First-principles data

According to HSE06 on r2SCAN geometries, β-Ga2O3 (space group C2/m) doped with 1.6×10²¹ cm⁻³ I (2.78% substitution on the O sublattice) (periodic array of neutral dopants, site beside 3 Ga (1 of them tetrahedral), at the undoped r2SCAN lattice, no spin-orbit coupling) (remark: not checked against measurements; forms that distort the whole host were lower) has a computed mean energy of the second-lowest impurity band in the gap (above the valence band edge) of 1.11 eV, a computed bottom of the second-lowest impurity band in the gap (above the valence band edge) of 1.07 eV, a computed top of the second-lowest impurity band in the gap (above the valence band edge) of 1.25 eV, a filling of the second-lowest impurity band in the gap of 100 %, a share on I of the second-lowest impurity band in the gap of 48 % and a share on I's neighbors of the second-lowest impurity band in the gap of 1 %. At the HSE06 on r2SCAN geometries level, 4H-SiC (P63mc) with Ge on 6.25% of the C sites (3.0×10²¹ cm⁻³) (periodic array of neutral dopants, site beside 4 Si (hexagonal), at the undoped r2SCAN lattice, site symmetry 3m, no spin-orbit coupling) (remark: not checked against measurements; another form is close in energy, and other methods may prefer it; the valence band edge is ill-defined) shows a computed mean energy of the second-lowest impurity band in the gap (above the valence band edge) of 0.85 eV, a computed bottom of the second-lowest impurity band in the gap (above the valence band edge) of -0.17 eV, a computed top of the second-lowest impurity band in the gap (above the valence band edge) of 1.57 eV, a filling of the second-lowest impurity band in the gap of 100 %, a share on Ge of the second-lowest impurity band in the gap of 34 % and a share on Ge's neighbors of the second-lowest impurity band in the gap of 27 %. According to LAK on r2SCAN geometries, 4H-SiC (P63mc) with Te on 2.78% of the C sites (1.3×10²¹ cm⁻³) (periodic array of neutral dopants, site beside 4 Si (hexagonal), at the undoped r2SCAN lattice, site symmetry m, no spin-orbit coupling) (remark: not checked against measurements; another form is close in energy, and other methods may prefer it; the valence band edge is ill-defined) has a computed mean energy of the second-lowest impurity band in the gap (above the valence band edge) of 2.10 eV, a computed bottom of the second-lowest impurity band in the gap (above the valence band edge) of 1.82 eV, a computed top of the second-lowest impurity band in the gap (above the valence band edge) of 2.33 eV, a filling of the second-lowest impurity band in the gap of 100 %, a share on Te of the second-lowest impurity band in the gap of 6 % and a share on Te's neighbors of the second-lowest impurity band in the gap of 23 %. At the r²SCAN level, ZnO (P63mc) with Se on 6.25% of the O sites (2.6×10²¹ cm⁻³) (periodic array of neutral dopants, at the undoped r2SCAN lattice, no spin-orbit coupling) (remark: not checked against measurements; the valence band edge is ill-defined) shows a computed mean energy of the second-lowest impurity band in the gap (above the valence band edge) of 0.35 eV, a computed bottom of the second-lowest impurity band in the gap (above the valence band edge) of -0.040 eV, a computed top of the second-lowest impurity band in the gap (above the valence band edge) of 0.66 eV, a filling of the second-lowest impurity band in the gap of 100 %, a share on Se of the second-lowest impurity band in the gap of 31 % and a share on Se's neighbors of the second-lowest impurity band in the gap of 25 %. At the HSE06 on r2SCAN geometries level, β-Ga2O3 (space group C2/m) doped with 1.6×10²¹ cm⁻³ S (2.78% substitution on the O sublattice) (periodic array of neutral dopants, site beside 3 Ga (1 of them tetrahedral), at the undoped r2SCAN lattice, no spin-orbit coupling) (remark: not checked against measurements; the valence band edge is ill-defined) shows a computed mean energy of the second-lowest impurity band in the gap (above the valence band edge) of 0.54 eV, a computed bottom of the second-lowest impurity band in the gap (above the valence band edge) of 0.33 eV, a computed top of the second-lowest impurity band in the gap (above the valence band edge) of 0.69 eV, a filling of the second-lowest impurity band in the gap of 100 %, a share on S of the second-lowest impurity band in the gap of 36 % and a share on S's neighbors of the second-lowest impurity band in the gap of 8 %. According to LAK on r2SCAN geometries, Bi-substituted 3C-SiC (F-43m) at a doping level of 1.5×10²¹ atoms/cm³ (3.12% of C lattice positions) (periodic dopants in the neutral charge state, lattice vectors of the r2SCAN-relaxed undoped host, spin-orbit effects omitted) (remark: not checked against measurements; the valence band edge is ill-defined) has a computed mean energy of the second-lowest impurity band in the gap (above the valence band edge) of 0.47 eV, a computed bottom of the second-lowest impurity band in the gap (above the valence band edge) of 0.31 eV, a computed top of the second-lowest impurity band in the gap (above the valence band edge) of 0.67 eV, a filling of the second-lowest impurity band in the gap of 100 %, a share on Bi of the second-lowest impurity band in the gap of 28 % and a share on Bi's neighbors of the second-lowest impurity band in the gap of 14 %.